crystal  space group  system  theory  remark  C$_Q$(¹⁷O) [MHz]  N↑ − N↓ in the atom's Voronoi cell [electrons]
monoclinic HfO$_2$  P2$_1$/c, #14  native O interstitial (O$_{\mathrm{i}}$), charge -1, spin 1/2, about C1 symmetry, nucleus: O with 3 Hf at 2.05 to 2.10 Å, 4.44 Å from the atom with the most spin  r2SCAN on HSE06 geometries  this charge is never the stable one  -0.69  0.021
α-quartz SiO$_2$  -  Pt interstitial (Pt$_{\mathrm{i}}$), charge -1, spin 1/2, about C1 symmetry, nucleus: O with 2 Si at 1.62 to 1.63 Å and 1 Pt at 2.34 Å, 2.34 Å from the atom with the most spin  r2SCAN on HSE06 geometries  this charge is never the stable one  -5.18  0.035